Calculated properties

crystal  space group  case  method  lattice constant a [Å]  lattice constant c [Å]  density [g/cm³]  mean distance to the nearest neighbour [Å]  shortest distance from Hf to its first shell of neighbours [Å]  longest distance from Hf to its first shell of neighbours [Å]
V2Ta3Hf2C7  R3m  -  PBEsol  3.129  52.87  12.07  2.182  2.238  2.287
Hf4N3  I4/mmm  [001] axis strained uniaxially by -0.75%  PBEsol  4.494  8.964  13.87  2.203  2.151  2.249